Calculated properties

Crystal, System, Method, Remark, Result
"Al-substituted Pbca HfO2 (antipolar orthorhombic), Al/(all cations) = 6.25%, compensating O vacancy site fraction = 1.56%", "on a (001) polar-phase template at +3% epitaxial strain, in its own energetically favored orientation, one Hf30Al2O63 quasirandom configuration", r²SCAN+rVV10, not checked against measurements, energy relative to the monoclinic film 101.9 meV per formula unit
amorphous In-Ga-Zn oxide (In:Ga:Zn = 4:1:1), "O atom (bonded to 3 In; 2.58 Å from the defect) at interstitial H (charge +1; as a hydroxyl; nearest metals In at 2.6 Å, In at 2.6 Å, In at 2.7 Å, In at 3.2 Å and In at 3.5 Å)", DFT (r2SCAN), "not checked against measurements; a learned potential made the glass; the structure isn't a minimum in HSE06; without the cell's charged background, about 0.2 eV higher per unit of positive charge; with the core hole its sign may differ", "initial-state contribution to the O 1s binding energy shift from the average over O atoms in the defect-free film -0.21 eV; ΔEB(O 1s, initial state) with respect to the same site in the defect-free cell 0.03 eV"
"wz-Zn0.67Mg0.33O with Sn and compensating vacancies on 2.08% and 2.08% of the cation lattice sites, respectively", "stress-free, Zn30Mg16SnO48 SQS supercell, one configuration", r²SCAN+rVV10, not checked against measurements; linear only in small strains; functionals disagree widely, k_t² 37.3 %
inward transport of atomic boron at the silicon-terminated (111) facet of TiSi2 in the C54 structure, "axes a < b < c, 1.5 B atoms/nm², from its most stable site up to 2.15 Å deep to that 2.15 to 4.3 Å deep", r²SCAN+rVV10 on rescaled rev-vdW-DF2 geometries, not checked against measurements; the clean surface is partly reconstructed, overall activation barrier Ea (not ZPE-corrected) 1.49 eV